RbTh₂(AsO₄)₃ (C2/c) was studied in DFT-r2SCAN, where its volume equals 14.8 Å³ per atom.
Ba₃TiCo₁₁As₃₆ (P3̄) was studied in DFT-r2SCAN, where its volume equals 17.6 Å³ per atom.
Ba2Cu2ZnO2Te2 (Cmce) was studied in HSEsol, where its volume equals 20.3 Å³ per atom.
Within DFT-r2SCAN, Rb2PdPt (P21/m) is found to have a volume of 33.7 Å³ per atom.
Li₂PbW₂TeO₁₂ (P2/c) was studied in r²SCAN+U, where its volume equals 11.6 Å³ per atom.
Within DFT-r2SCAN, ZnBe3Se4 (Pmn21) is found to have a volume of 18.5 Å³ per atom.
Ti₂TcBe (P4/mmm) was studied in DFT-r2SCAN, where its volume equals 13.9 Å³ per atom.
Within DFT-HSE06, Pb₄O₇ (P1̄) is found to have a volume of 18.0 Å³ per atom.
Ti₄Ir₂N₃ (P3̄m1) was studied in DFT-r2SCAN, where its volume equals 11.3 Å³ per atom.
Al₂₃O₇ (P3m1) was studied in r²SCAN+rVV10, where its volume equals 13.2 Å³ per atom.
Within DFT-r2SCAN, Ti₂Ni₇ (P3̄1m) is found to have a volume of 11.3 Å³ per atom.
Within r²SCAN+rVV10, WTeF₄ (I4mm) is found to have a volume of 21.1 Å³ per atom.